Simulation summary

Formula & Symmetry & Method & Remark & Result \\
\hline
orthorhombic Mn$_2$InB$_2$ & Cmmm, #65 & DFT (PBEsol) & without LO-TO splitting & maximum zone-center phonon frequency (no LO-TO splitting) 929 cm-1 \\
monoclinic TaWRu$_4$Pt$_2$ & C2/m, #12 & DFT (PBEsol) & - & K$_0$ 323 GPa \\